First-principles data

formula  method  remark  binding energy of the free neutral atom to the sheet (positive if bound) [eV]
extra Ni atom on the surface of free-standing puckered monolayer GeS  r2SCAN+rVV10  the same atoms are lower as another defect; not checked against measurements  3.46
extra Al atom on the surface of free-standing puckered monolayer SnS  rev-vdW-DF2  not checked against measurements  1.72
an adatom of Ge on free-standing monolayer 2H-MoSe2  HSE06  not checked against measurements  0.87
Pt_ads on free-standing monolayer penta-PdSe₂  r2SCAN+rVV10  the same atoms are lower as another defect; depends on the cell's size; not checked against measurements  4.16
adatom of H on free-standing monolayer WSe2 (2H) under 2% biaxial compression  rev-vdW-DF2  the same atoms are lower as another defect; not checked against measurements  0.48
free-standing single layer of 1T-PtS₂ with one adsorbed indium atom  HSE06  not checked against measurements  1.52
Si_ad on free-standing ML WSi₂N₄  rev-vdW-DF2  not checked against measurements  0.80